At the HSEsol level, KInGaAlS4 [C2/c, No. 15] shows a magnetic moment per atom of 0.00 μ_B/atom.

According to r²SCAN, Li4MgZn12Ga12 [I-43m, No. 217] has a ratio of the second-largest to the largest principal plasma energy of 1, a flat-surface solar absorptance of 20 %, a T_vis (daylight, 10 nm thick film) of 9 %, a −Re(ε)/Im(ε) at a wavelength of 250 nm of 3.32, a R at 250 nm of 84 % and a reflectance contrast between polarisations at 250 nm of 0 points.